Calculated properties

Crystal; Case; Functional; Remark; Relative energy of the final state (zero: separated neutral dangling bond and H2 gas molecule) [eV]
trivalent silicon defect bonded to three oxygen atoms near the SiO2/Si(001) interface in model 4; 3.3 Å into the amorphous SiO2 from interface 1, total charge 0, reaction: Si• + H2 → Si-H + H; r2SCAN+rVV10; "one path at one site in one model; the products have a lower arrangement; the same calculation in HSE06 missed its lab check"; 0.28
a C dangling bond (backed by three Si) near the interface of SiO2 on the polar faces of 4H-SiC (model 4); 0.8 Å into the 4H-SiC from interface 2, the C face, (000-1), of 4H-SiC against SiO2, total charge 0, reaction: C• + H2 → C-H + H; LC-ωPBE; "one path at one site in one model; the products have a lower arrangement; the same calculation in HSE06 missed its lab check"; 0.50